Simulation summary

* indium gallium oxide (amorphous, 1 In per 1 Ga), Ga atom (bonded to 4 O at 1.79 to 1.93 Å), defect-free, quenched sample 2: r²SCAN (remark: such values missed their lab check; a learned potential made the glass) ⁷¹Ga C_Q 21.9 MHz, EFG asymmetry parameter η 0.27
* MgCp2 adsorbed on bare Si0.5Ge0.5(100), with buckled dimers (p(2×2)), coverage 0.82 per nm², intact: r²SCAN+rVV10 (remark: partly dissociated, with a bond stretched by over 18%; one random arrangement of the alloy) shortest bond from adsorbate Mg to surface Ge 2.69 Å, shortest bond from adsorbate C to surface Si 2.05 Å, largest Δd(Mg-C) on adsorption 1.031 Å, maximum change in C–C bond length upon adsorption -0.053 Å, largest Δd(C-H) on adsorption 0.014 Å
* Pca2_1 Hf$_{0.5}$Zr$_{0.5}$O$_{2}$ (001) slab in vacuum (6 cation layers), polar axis c, Hf and Zr in alternate planes, 1×2 cell, with 1 × (OH⁻ added on the positive face and H⁺ added on the negative face) per 53 Å² cell: PBEsol on r²SCAN+rVV10 geometries (remark: not checked against measurements; includes the effect of the field from its faces' net charge) surface excess energy per unit area relative to the parent crystal and gaseous H$_{2}$O at 0 K, averaged over both sides 1.424 J/m2, E$_{form}$ from bulk monoclinic P21/c and free molecular H$_{2}$O at 0 K 447.4 meV per cation
* Si$_{27}$C$_{18}$O$_{45}$H$_{54}$ model of organosilicate glass (SiCOH) with a methyl-to-silicon ratio of 2:3, reaction Si-O + H2S → Si-SH + H-O of one molecule with one Si-O bond, at one 1.63 Å bond picked for a low transition state, with the attacked Si bonded to 3 O and 1 C, and the leaving O to 2 Si at an angle of 140° to the bond: r²SCAN+rVV10 (remark: the glass is a bond-switching model; rough, as the saddle's unstable mode wasn't resolved) zero-point energy correction to the transition-state energy relative to the free gas and the empty glass 0.11 eV
* amorphous InGaZnO$_{4}$ generated with a cooling rate of 270 K/ps, In atom (bonded to 6 O; 2.69 Å from the defect) at interstitial H (charge -1; as a hydroxyl; nearest metals Zn at 2.5 Å, In at 2.7 Å, Ga at 2.9 Å, In at 3.0 Å and In at 3.0 Å): LAK on r²SCAN geometries (remark: such values missed their lab check, which had only other elements; a learned potential made the glass; it may ionize in a larger cell; metals trap two of the electrons, and in HSE06 such forms are almost never as stable as charge +1) QCC C_Q for In-115 97 MHz
* wurtzite GaN with 8.33% La on the cation sublattice, (0001) film at +2% biaxial strain, one quasi-random Ga44La4N48 cell: GGA-PBEsol (remark: not checked against measurements) squared thickness-mode coupling factor k_t² 3.8 %
* one Ta atom filling a single Rh vacancy 0.2 Å beneath the Al/Rh-terminated (110) facet of RhAl: BEEF-vdW on rescaled rev-vdW-DF2 geometries (remark: the same calculation in rev-vdW-DF2 missed its lab check on pure metals) substitution energy of Ta for Rh relative to bulk Ta and bulk Rh 2.99 eV, E$_{seg}$ (vs. equivalent site 4.3 Å deep, negative when this site is preferred) -0.48 eV
* bare Mo(110) surface, reaction Mo(NtBu)2(NMe2)2 → Mo(NtBu)(NMe2)2* + NtBu* (Mo(NtBu)2(NMe2)2 = bis(tert-butylimido)bis(dimethylamido)molybdenum) at a full inhibitor layer of bis(dimethylamino)dimethylsilane (bound by SiMe2(NMe2)2 → SiC6H17N2* + ½ H2; 2.0 per nm²), less one molecule per cell,, 1.54 nm² cell: r²SCAN+rVV10 (remark: not checked against measurements; the inhibitors move aside, over an unknown barrier) ΔE, separated reactants → adsorbed products -2.16 eV
* Mo(NH$_{2}$)Cl$_{2}$*-to-Mo(HCl)(NH)Cl* conversion on Mo/N-terminated beta-Mo$_{2}$N(001): r²SCAN+rVV10//rev-vdW-DF2 (remark: the same calculation in rev-vdW-DF2 missed its lab check; only an estimate, as no saddle converged) barrier height from the adsorbed reactant to the transition state 2.41 eV
* gaseous Si(O)H, name: hydridooxosilicon: ωB97X-D3(BJ) Hirshfeld charge on Si 0.45 e, Hirshfeld charge on O -0.42 e, Hirshfeld charge on H -0.03 e, integrated spin density on the Si atom (Hirshfeld partitioning) 0.62, integrated spin density on the O atom (Hirshfeld partitioning) 0.21, integrated spin density on the H atom (Hirshfeld partitioning) 0.17
* gaseous SiCl2(OSiH3), name: dichloro(siloxo)silicon: ωB97M-V without VV10//ωB97X-D3(BJ) permanent electric dipole moment 1.32 D
* the gas-phase dissociative ionization e⁻ + CuCp(PF3) → Cu(PF3)⁺ + Cp + 2 e⁻: B2GP-PLYP-D3(BJ)//ωB97X-D3(BJ) (remark: not checked against measurements) reaction threshold energy from thermochemistry at 0 K 10.55 eV
* indium zinc oxide (amorphous, 1 In per 2 Zn), O atom (bonded to 1 In and 2 Zn; 3.40 Å from the defect) at an O vacancy holding one H (charge +1; as H on metal; the missing O was bonded to 2 In and 2 Zn; nearest metals Zn at 2.0 Å, Zn at 2.1 Å, In at 2.1 Å, In at 2.4 Å and Zn at 3.4 Å): HSE06 on r²SCAN geometries (remark: such values missed their lab check; a learned potential made the glass) oxygen-17 quadrupolar coupling C_Q 5.16 MHz
* hydrogen adatom on Si-terminated IrSi(011) (axes chosen so that b < a < c): rev-vdW-DF2 (remark: this method missed its lab check) reaction energy of formation from gaseous H$_{2}$ -0.36 eV
* nitrogen-on-oxygen substitutional defect in amorphous indium-gallium-zinc oxide (In:Ga:Zn molar ratio of 4:1:1), charge 0, with N bonded to Ga at 1.97 Å, In at 2.15 Å, In at 2.25 Å, In at 2.55 Å: r²SCAN (remark: a learned potential made the glass) q$_{Bader}$ of that N -1.25 e
* SiOCH model surface of methylated a-SiO$_{2}$ (2.8 Si-CH$_{3}$/nm², 1.4 OH/nm²), TiI4 adsorbed, 1.45 nm² cell: r²SCAN+rVV10 (remark: not checked against measurements; one patch of a glass that a learned potential made; the slab may have a lower form) molecular adsorption energy (negative if bound) -0.60 eV
* chlorine-on-oxygen substitutional defect in amorphous indium-gallium-zinc oxide (In:Ga:Zn molar ratio of 1:1:4), mean over sites: HSE06 (relaxed in HSE06) (remark: a learned potential made the glass; not checked against measurements; some of its traps are shallow in r2SCAN, and may ionise in a larger cell) (+1/-1) charge transition level below the CBM -0.63 eV
* Cl on S's site with added H near the interface of amorphous HfO2 on monolayer MoS2, 1.3 Å into the monolayer MoS2 from interface 1: HISS (remark: one site in one model; not checked against measurements) passivation reaction energy (negative if exothermic) exchanging atoms with H2 molecules (Fermi level at mid-gap of monolayer MoS2) -1.57 eV
* intermediate in the gas-phase ligand-exchange reaction AlH(CH$_{3}$)$_{2}$ + AlI$_{3}$ → Al(CH$_{3}$)$_{2}$I + AlHI$_{2}$, singlet, with both the old and the new bonds: ωB97M-V//ωB97X-D3(BJ) (remark: not checked against measurements) 298 K enthalpy referenced to the isolated reactants -134.7 kJ mol⁻¹
* gas-phase dissociative ionization e⁻ + GeH2(vinyl) → GeH(vinyl) + H⁺ + 2 e⁻: r²SCAN-D4//ωB97X-D3(BJ) (remark: not checked against measurements) reaction threshold energy from thermochemistry at 0 K 16.09 eV
* free pair of neutral potassium and ruthenium atoms, lowest electronic state found, head-on collision, by centre-of-mass energy: scalar-relativistic MP2 (remark: not checked against measurements; less sure, as one determinant describes the pair poorly) distance of closest approach at 1 eV 1.991 Å, distance of closest approach at 3 eV 1.752 Å
* the reaction SiBrI3* → SiBrI2* + I* on Si-terminated TaSi2(10-12): RPBE//rev-vdW-DF2 (remark: not checked against measurements; the surface itself rearranges) ΔE$_{rxn}$ (species adsorbed separately) -1.21 eV
* the reaction H2* + Br* → HBr* + H* on Al/Sc-terminated Al3Sc(111): optB88-vdW//rev-vdW-DF2 (remark: not checked against measurements) ΔE$_{rxn}$ (species adsorbed separately) 1.33 eV
* PH$_{3}$ adsorption complex on clean W(110), coverage 0.88 per nm², intact: RPBE (remark: the same calculation in r2SCAN+rVV10 missed its lab check; at best metastable, as a reacted form is lower in r2SCAN+rVV10) adsorption energy, defined as E(adsorbate/surface) − E(surface) − E(free adsorbate) -0.94 eV
* HF + B(NH$_{2}$)$_{2}$(NHB(OH)$_{2}$) → B(NH$_{2}$)$_{3}$ + BF(OH)$_{2}$ (in water), undissociated molecules at 1 mol/L in pure water, no explicit solvent: ωB97M-V/SMD//B3LYP-D4 (remark: ωB97M-V favors borates' fluorination far too much, to judge by measurements; the continuum hydrates HF too weakly) reaction free energy at 25 °C -50.8 kJ mol⁻¹, Δ$_{r}$E (electronic) -34.1 kJ mol⁻¹
* polar orthorhombic HfO$_{2}$ (space group 29) with cation-site Ca at 3.12% and compensating O vacancies on 1.56% of the O sublattice, (001) film at +3% biaxial strain, one quasi-random Hf31CaO63 cell: LDA (remark: not checked against measurements) calculated band-gap energy (counting any defect levels) 3.46 eV
* Ag_Ru in a-Ru$_{50}$Ta$_{50}$, mean over sites: PBEsol on r²SCAN geometries (remark: not checked against measurements; a learned potential made the glass; only 2 sites gave a value) substitution energy relative to bulk Ag and bulk Ru 1.29 eV
* intermediate in the aqueous cleavage of the Si-C bond of SiF3-CH(SiH3)2 (a cluster model of SiC or SiCO) by water, 3 further explicit waters, in pure water, associative path; at this point: adduct: ωB97M-V/SMD//B3LYP-D4 WBI of the Si–C bond to the leaving group 0.69, partial charge on the central Si from IAO population analysis 1.87 e, IAO charge on the leaving C -1.28 e
* gas-phase dissociative ionization e⁻ + Zr(MeCp)2Me → Zr(MeCp)Me + MeCp⁺ + 2 e⁻: r²SCAN-D4//ωB97X-D3(BJ) (remark: not checked against measurements; a ground state's spin is unsure) reaction threshold energy from thermochemistry at 0 K 12.25 eV
* an isolated pair of neutral Se and Pd atoms, lowest electronic state found, relative to the separate atoms: scalar-relativistic MP2 (remark: not checked against measurements) interatomic potential energy U(r) at r = 1 Å 173.8 eV, interatomic potential energy U(r) at r = 1.1 Å 106.2 eV, interatomic potential energy U(r) at r = 1.2 Å 64.57 eV, interatomic potential energy U(r) at r = 1.3 Å 38.97 eV, interatomic potential energy U(r) at r = 1.4 Å 22.98 eV, interatomic potential energy U(r) at r = 1.5 Å 12.88 eV
* a single Mn adatom on Ni(111): RPBE minimum adatom–Ni distance at the TS of the lowest-barrier hop 2.35 Å, height above the topmost atom of the clean surface at the saddle point of the lowest-barrier hop 1.91 Å, q$_{Bader}$(TS), lowest-barrier hop 0.52 e, absolute Hirshfeld spin moment of the adatom at the saddle point of the easiest hop 4.40 μ_B
* B-Nb2O5 [C2/c], interstitial Mo: HSE (remark: the guest may have taken a host atom's site) Mo–O nearest-neighbour bond length for charge +5 1.78 Å